rhombohedral MgCdO₂ in R3m, no. 160 by GGA-PBEsol -> shear modulus (Hill average) 28.24 GPa, Young's modulus (Hill average) 77.91 GPa, energy relative to the R-3m structure 83.36 meV/atom, Poisson's ratio (Hill average) 0.379, longitudinal speed of sound in a polycrystal 5.372 km/s
rhombohedral K₄ZnBiSb in R3m, no. 160 by GGA-PBEsol -> shear modulus (Hill average) 5.38 GPa, Young's modulus (Hill average) 14.17 GPa, highest zone-centre vibration of the computed cell 268.7 cm⁻¹, energy of mixing from K4ZnSb2 and K4ZnBi2 in the R-3m structure 0.815 meV/atom, Poisson's ratio (Hill average) 0.316
monoclinic Cd₂ZnSeTe₂ in Cm, no. 8 by Stillinger-Weber (force field) -> shear modulus (Hill average) 23.81 GPa, Young's modulus (Hill average) 61.81 GPa, Poisson's ratio (Hill average) 0.298, longitudinal speed of sound in a polycrystal 3.784 km/s, transverse speed of sound in a polycrystal 2.029 km/s, elastic Debye temperature 217.4 K
Cd3Be2SSe4 in R3m by SevenNet-l3i5 (machine-learned potential) -> shear modulus (Hill average) 14.98 GPa, Young's modulus (Hill average) 40.72 GPa, elastic constant C11 61.68 GPa, elastic constant C12 35.73 GPa, elastic constant C13 34.71 GPa, elastic constant C33 115.2 GPa
tetragonal CsSrH₂F in P4/mmm, no. 123 by SOGGA -> shear modulus (Hill average) 17.66 GPa, Young's modulus (Hill average) 43.44 GPa, elastic constant C11 49.52 GPa, elastic constant C12 5.57 GPa, elastic constant C13 11.88 GPa
tetragonal LiNaMoO₄ in I4̄, no. 82 by SevenNet-0 (machine-learned potential) -> shear modulus (Hill average) 8.83 GPa, Young's modulus (Hill average) 23.90 GPa, elastic constant C11 35.30 GPa, elastic constant C12 19.34 GPa, elastic constant C13 25.00 GPa, elastic constant C33 37.70 GPa
Li2HgSnTeSe3 in Cm by PET-OMat-S (machine-learned potential) -> shear modulus (Hill average) 12.66 GPa, Young's modulus (Hill average) 33.09 GPa, Poisson's ratio (Hill average) 0.307, longitudinal speed of sound in a polycrystal 2.994 km/s, transverse speed of sound in a polycrystal 1.581 km/s, elastic Debye temperature 172.1 K
Li4CuNI2 in Immm by GGA-PBEsol -> shear modulus (Hill average) 16.46 GPa, Young's modulus (Hill average) 42.25 GPa, Poisson's ratio (Hill average) 0.283, longitudinal speed of sound in a polycrystal 3.761 km/s, transverse speed of sound in a polycrystal 2.068 km/s
cubic Mn₄Pd₄BiSb₃ in P4̄3m, no. 215 by PET-OMat-S (machine-learned potential) -> shear modulus (Hill average) 30.12 GPa, Young's modulus (Hill average) 81.36 GPa, elastic constant C11 119.5 GPa, elastic constant C12 76.26 GPa, elastic constant C44 37.59 GPa, Poisson's ratio (Hill average) 0.350
Y2ZnGeO6 in R3 by GGA-PBEsol -> shear modulus (Hill average) 58.08 GPa, Young's modulus (Hill average) 151.5 GPa, elastic constant C11 282.7 GPa, elastic constant C12 153.8 GPa, elastic constant C13 73.80 GPa
orthorhombic InAl₃P₂Sb₂ in Amm2, no. 38 by PET-MAD-S 1.6 (machine-learned potential) -> shear modulus (Hill average) 31.32 GPa, Young's modulus (Hill average) 80.13 GPa, highest zone-centre vibration of the computed cell 371.4 cm⁻¹, Poisson's ratio (Hill average) 0.279, Vickers hardness (empirical estimate) 4.730 GPa, longitudinal speed of sound in a polycrystal 5.049 km/s
rhombohedral NaBaCaAgBr₆ in R3, no. 146 by PET-OMat-S (machine-learned potential) -> shear modulus (Hill average) 5.78 GPa, Young's modulus (Hill average) 15.82 GPa, elastic constant C11 28.44 GPa, elastic constant C12 17.20 GPa, elastic constant C13 15.76 GPa, elastic constant C33 26.04 GPa
trigonal CaEr₂S₃ in P3̄m1, no. 164 by PET-OMat-S (machine-learned potential) -> shear modulus (Hill average) 42.38 GPa, Young's modulus (Hill average) 108.1 GPa, elastic constant C11 131.5 GPa, elastic constant C12 48.71 GPa, elastic constant C13 59.69 GPa, elastic constant C33 123.9 GPa
Ti4C2SnP in P-6m2 by PET-OMAD-S (machine-learned potential) -> shear modulus (Hill average) 100.4 GPa, Young's modulus (Hill average) 247.3 GPa, elastic constant C11 262.9 GPa, elastic constant C12 96.63 GPa, elastic constant C13 93.79 GPa, elastic constant C33 290.7 GPa
cubic AlB₃N₄ in P4̄3m, no. 215 by GGA-PBEsol -> shear modulus (Hill average) 242.2 GPa, Young's modulus (Hill average) 579.3 GPa, elastic constant C11 559.8 GPa, elastic constant C12 196.0 GPa, elastic constant C44 293.5 GPa
monoclinic Ag₂HgSiSTe₃ in Cm, no. 8 by PET-OMAD-S (machine-learned potential) -> shear modulus (Hill average) 10.97 GPa, Young's modulus (Hill average) 29.35 GPa, Poisson's ratio (Hill average) 0.337, longitudinal speed of sound in a polycrystal 2.657 km/s, transverse speed of sound in a polycrystal 1.317 km/s, elastic Debye temperature 144.6 K
rhombohedral ScAsS₃ in R3c, no. 161 by PET-OMat-S (machine-learned potential) -> shear modulus (Hill average) 17.07 GPa, Young's modulus (Hill average) 40.73 GPa, elastic constant C11 46.09 GPa, elastic constant C12 13.29 GPa, elastic constant C13 10.54 GPa, elastic constant C33 39.19 GPa
tetragonal Mg₃Au₂In in P4/mmm, no. 123 by MACE-MPA-0 (machine-learned potential) -> shear modulus (Hill average) 20.65 GPa, Young's modulus (Hill average) 54.98 GPa, elastic constant C11 73.92 GPa, elastic constant C12 47.91 GPa, elastic constant C13 46.41 GPa, elastic constant C33 62.29 GPa
CuPSe in Pmn21 by MACE-MPA-0 (machine-learned potential) -> shear modulus (Hill average) 21.74 GPa, Young's modulus (Hill average) 57.81 GPa, Poisson's ratio (Hill average) 0.330, longitudinal speed of sound in a polycrystal 4.010 km/s, transverse speed of sound in a polycrystal 2.021 km/s, elastic Debye temperature 257.2 K
trigonal MgPbSe₂ in P3̄m1, no. 164 by PET-OMAD-S (machine-learned potential) -> shear modulus (Hill average) 28.52 GPa, Young's modulus (Hill average) 72.85 GPa, elastic constant C11 84.21 GPa, elastic constant C12 35.92 GPa, elastic constant C13 34.29 GPa, elastic constant C33 116.8 GPa
tetragonal Mg₃Hf₂Ru in P4/mmm, no. 123 by PET-OMat-S (machine-learned potential) -> shear modulus (Hill average) 25.78 GPa, Young's modulus (Hill average) 68.08 GPa, elastic constant C11 146.4 GPa, elastic constant C12 34.02 GPa, elastic constant C13 49.90 GPa, elastic constant C33 59.36 GPa
rhombohedral PdO₂ in R3̄m, no. 166 by rVV10 -> shear modulus (Hill average) 39.89 GPa, Young's modulus (Hill average) 102.3 GPa, elastic constant C11 278.5 GPa, elastic constant C12 80.92 GPa, elastic constant C13 33.79 GPa
MgWPt2 in P4/mmm by PET-OMat-S (machine-learned potential) -> shear modulus (Hill average) 88.66 GPa, Young's modulus (Hill average) 226.5 GPa, elastic constant C11 330.1 GPa, elastic constant C12 50.54 GPa, elastic constant C13 130.9 GPa, elastic constant C33 241.9 GPa
orthorhombic In₃Ga₂AlSb₆ in Pmm2, no. 25 by PET-OMat-S (machine-learned potential) -> shear modulus (Hill average) 21.81 GPa, Young's modulus (Hill average) 55.47 GPa, Poisson's ratio (Hill average) 0.271, Vickers hardness (empirical estimate) 3.294 GPa, longitudinal speed of sound in a polycrystal 3.666 km/s, transverse speed of sound in a polycrystal 2.054 km/s
In3AlS6 in R3 by MACE-MPA-0 (machine-learned potential) -> shear modulus (Hill average) 25.69 GPa, Young's modulus (Hill average) 69.41 GPa, elastic constant C11 123.5 GPa, elastic constant C12 69.77 GPa, elastic constant C13 49.53 GPa, elastic constant C33 117.5 GPa
Ir2PdMg3 in Cmmm by SevenNet-0 (machine-learned potential) -> shear modulus (Hill average) 24.99 GPa, Young's modulus (Hill average) 70.35 GPa, Poisson's ratio (Hill average) 0.407, longitudinal speed of sound in a polycrystal 3.982 km/s, transverse speed of sound in a polycrystal 1.573 km/s, elastic Debye temperature 213.1 K
tetragonal Sc₂TiPtN in P4/mmm, no. 123 by PET-OMat-S (machine-learned potential) -> shear modulus (Hill average) 68.64 GPa, Young's modulus (Hill average) 177.3 GPa, elastic constant C11 220.1 GPa, elastic constant C12 75.58 GPa, elastic constant C13 108.6 GPa, elastic constant C33 264.9 GPa
trigonal Bi₂STeF₂ in P3m1, no. 156 by optPBE-vdW -> shear modulus (Hill average) 12.67 GPa, Young's modulus (Hill average) 34.13 GPa, elastic constant C11 81.19 GPa, elastic constant C12 31.69 GPa, elastic constant C13 27.16 GPa
tetragonal WMoRu₂ in P4/mmm, no. 123 by PET-OMat-S (machine-learned potential) -> shear modulus (Hill average) 112.4 GPa, Young's modulus (Hill average) 296.8 GPa, elastic constant C11 463.6 GPa, elastic constant C12 122.5 GPa, elastic constant C13 230.5 GPa, elastic constant C33 379.0 GPa
hexagonal Sc₄InSiC₂ in P6̄m2, no. 187 by SevenNet-l3i5 (machine-learned potential) -> shear modulus (Hill average) 54.86 GPa, Young's modulus (Hill average) 138.4 GPa, elastic constant C11 173.5 GPa, elastic constant C12 64.22 GPa, elastic constant C13 60.88 GPa, elastic constant C33 152.2 GPa
rhombohedral NaLaTe₂ in R3̄m, no. 166 by PET-MAD-S 1.6 (machine-learned potential) -> shear modulus (Hill average) 16.89 GPa, Young's modulus (Hill average) 42.14 GPa, elastic constant C11 57.95 GPa, elastic constant C12 17.15 GPa, elastic constant C13 16.18 GPa, elastic constant C33 39.56 GPa
triclinic SnPbAuCl₇ in P1, no. 1 by PET-MAD-S 1.6 (machine-learned potential) -> shear modulus (Hill average) 7.84 GPa, Young's modulus (Hill average) 19.67 GPa, Poisson's ratio (Hill average) 0.255, longitudinal speed of sound in a polycrystal 2.286 km/s, transverse speed of sound in a polycrystal 1.310 km/s, elastic Debye temperature 142.6 K